With EV93, we obtain for a neutral H interstitial defect (H_i) in tetragonal Ag2Ba2F2SeTe (#99) (32-atom cell) a theoretical widest gap near the Fermi level of 0.762 eV and a theoretical gap between filled and empty levels of 0.762 eV.
Calculations on a Cl-on-Te substitution (Cl_Te) in orthorhombic Pb3SeTe2 (#71) (25% Cl) with HSE06 hybrid DFT yield a theoretical widest gap near the Fermi level of 0.670 eV and a theoretical gap between filled and empty levels of 0.000 eV.
With DSH, we obtain for the neutral O vacancy (V_O) (site 1 of 4) in monoclinic Al2NbO8Ta (#5) (24-atom cell) a theoretical widest gap near the Fermi level of 2.693 eV and a theoretical gap between filled and empty levels of 2.427 eV.
When undoped HfO2 (phase not stated) is measured, the band gap is 5.9 eV. Calculations on an As-on-O substitution (As_O) (3-fold site) in OII-HfO2 (1 in 16) with rMS-RPBEl (remark: doubtful) yield a theoretical widest gap near the Fermi level of 1.058 eV.
Calculations on the neutral Ag vacancy (V_Ag) in orthorhombic AgBr3Rb2 (#62) (48-atom cell) with r2SCAN meta-GGA yield a theoretical widest gap near the Fermi level of 3.311 eV and a theoretical gap between filled and empty levels of 0.000 eV.
Measurements on undoped AlN (zincblende, F-43m) find a band gap of 5.34 eV. Calculations on Mo substituting for Al in AlN (F-43m) (1 in 16) with DD-RSH-CAM (remark: doubtful: the moment doesn't fit the electron count, so bands are partly filled on this k-mesh) yield a theoretical widest gap near the Fermi level of 2.734 eV, a theoretical gap between filled and empty levels of 0.000 eV, a net spin moment of the cell of 2.25 μB and a largest spin moment on one atom of 1.912 μB.
With ωB97X, we obtain for a Hg-on-Na substitution (Hg_Na) in trigonal LiNaTe2Zn (#156) (1 in 9) (remark: doubtful) a theoretical widest gap near the Fermi level of 4.163 eV, a theoretical gap between filled and empty levels of 4.163 eV, a net spin moment of the cell of 1 μB and a largest spin moment on one atom of 0.356 μB.
With DFT (PBEsol), we obtain for As substituting for S (site 3 of 4) in Hf3PtS8 (C2/m) (1 in 24) a theoretical widest gap near the Fermi level of 0.454 eV and a theoretical gap between filled and empty levels of 0.000 eV.
With r2SCAN meta-GGA, we obtain for a Se-on-S substitution (Se_S) (site 2 of 3) in triclinic Pb2STe (#1) (1 in 6) a theoretical widest gap near the Fermi level of 0.992 eV and a theoretical gap between filled and empty levels of 0.992 eV.
Calculations on a Zn-on-Li substitution (Zn_Li) in tetragonal Ag3Br4Li (#121) (1 in 4) with HSE06 hybrid DFT yield a theoretical widest gap near the Fermi level of 2.730 eV and a theoretical gap between filled and empty levels of 0.000 eV.
Calculations on a neutral native Se interstitial (Se_i) in monoclinic MoS7SeW3 (#6) (24-atom cell) with DFT (PBEsol) (remark: doubtful: the cells may differ in a second way, such as a distortion that only some of them made, so their differences needn't come from the stated change) yield a theoretical widest gap near the Fermi level of 0.446 eV and a theoretical gap between filled and empty levels of 0.446 eV.
Calculations on As substituting for Si (site 3 of 4) in Ti2Pt2GeSi (Pm) (1 in 8) with r2SCAN meta-GGA yield a theoretical widest gap near the Fermi level of 1.073 eV and a theoretical gap between filled and empty levels of 0.000 eV.
When SrBi2O6 (P-31m) is measured, the optical gap is 2.0 eV (diffuse reflectance). With PBE0@PBE, we obtain for SrBi2O6 (P-31m) a theoretical widest gap near the Fermi level of 3.471 eV and a theoretical gap between filled and empty levels of 3.471 eV.
With DD-r²SCANH, we obtain for rhombohedral BiCl6InK2 (#146) a theoretical widest gap near the Fermi level of 4.352 eV and a theoretical gap between filled and empty levels of 4.352 eV.
Calculations on a Ge-on-Ga substitution (Ge_Ga) in orthorhombic AgGaSTe (#24) (12.5% Ge) with HSE06 hybrid DFT yield a theoretical widest gap near the Fermi level of 0.845 eV and a theoretical gap between filled and empty levels of 0.000 eV.
Calculations on cubic CoGeLiZr (#216) with HSE06 hybrid DFT yield a theoretical widest gap near the Fermi level of 1.716 eV and a theoretical gap between filled and empty levels of 1.716 eV.
Experimentally, AgPS4Zn (phase not stated) has a band gap of 2.76 eV. With mBEEF, we obtain for tetragonal AgPS4Zn (#82) a theoretical widest gap near the Fermi level of 3.040 eV and a theoretical gap between filled and empty levels of 3.040 eV.
Calculations on orthorhombic AlLiO6Si2 (#21) with DD-RSH-CAM yield a theoretical widest gap near the Fermi level of 9.863 eV and a theoretical gap between filled and empty levels of 9.863 eV.
With HSE06 hybrid DFT, we obtain for CdZn5SSe5 (Cm) a theoretical widest gap near the Fermi level of 2.237 eV and a theoretical gap between filled and empty levels of 2.237 eV.
With r²SCAN+rVV10, we obtain for a K-on-Sr substitution (K_Sr) (site 2 of 2) in pseudowollastonite-type O3SiSr (1 in 6) a theoretical widest gap near the Fermi level of 5.221 eV and a theoretical gap between filled and empty levels of 0.000 eV.
Calculations on a Ge-on-Si substitution (Ge_Si) in stannite Cu2HgSiTe4 (#121) (1 in 5) with HSE06 hybrid DFT yield a theoretical widest gap near the Fermi level of 0.844 eV and a theoretical gap between filled and empty levels of 0.844 eV.
Measurements on LiNbO3 (R3c) find a band gap of 4.0 eV (approximate). With mBJ, we obtain for ilmenite-type LiNbO3 a theoretical widest gap near the Fermi level of 4.725 eV and a theoretical gap between filled and empty levels of 4.725 eV.
Calculations on tetragonal Ba4BiOSb (#107) with AK13 yield a theoretical widest gap near the Fermi level of 1.765 eV and a theoretical gap between filled and empty levels of 1.765 eV.
Calculations on the neutral N vacancy (V_N) (site 5 of 6) in monoclinic GaIn5N6 (#8) (36-atom cell) with HSE06 hybrid DFT yield a theoretical widest gap near the Fermi level of 1.586 eV and a theoretical gap between filled and empty levels of 0.000 eV.
With HSE06 hybrid DFT, we obtain for a neutral H interstitial in Sc5In2AlN8 (P2/m) (32-atom cell) a theoretical widest gap near the Fermi level of 2.210 eV and a theoretical gap between filled and empty levels of 0.000 eV.
Calculations on orthorhombic Li3NpO4 (#69) with HSE06 hybrid DFT (remark: doubtful: the run may have ended in a false, metastable or unconverged electronic or spin state) yield a theoretical widest gap near the Fermi level of 1.270 eV and a theoretical gap between filled and empty levels of 0.000 eV.
As measured, undoped InN (wurtzite, P63mc) has a band gap of 0.69 eV (298 K). Calculations on an Y-on-In substitution (Y_In) in wurtzite InN (#186) (1 in 24) with M05-2X yield a theoretical widest gap near the Fermi level of 3.974 eV and a theoretical gap between filled and empty levels of 3.974 eV.
Calculations on neutral antisite In on the Al sublattice (In_Al) (site 4 of 9) in triclinic Al9InSb10 (#1) (40-atom cell) with HSE06 hybrid DFT yield a theoretical widest gap near the Fermi level of 1.680 eV and a theoretical gap between filled and empty levels of 1.680 eV.
Calculations on Hf substituting for Ta in Sn2BiTaO6 (R3) (1 in 4) with TM yield a theoretical widest gap near the Fermi level of 1.988 eV and a theoretical gap between filled and empty levels of 0.000 eV.
In experiments on AgInO2 (R-3m), the band gap is 1.9 eV (α, delafossite). With r²SCAN+rVV10, we obtain for delafossite AgInO2 (R-3m) a theoretical widest gap near the Fermi level of 0.718 eV and a theoretical gap between filled and empty levels of 0.718 eV.
As measured, O3SrTi (perovskite) has a band gap of 3.2 eV (indirect, approximate). Calculations on orthorhombic O3SrTi (#74) with r²SCAN+rVV10 yield a theoretical widest gap near the Fermi level of 2.278 eV and a theoretical gap between filled and empty levels of 2.278 eV.
With RS-DDH, we obtain for a neutral O interstitial defect (O_i) in hexagonal CaH6LuNa (#174) (54-atom cell) a theoretical widest gap near the Fermi level of 4.897 eV and a theoretical gap between filled and empty levels of 4.897 eV.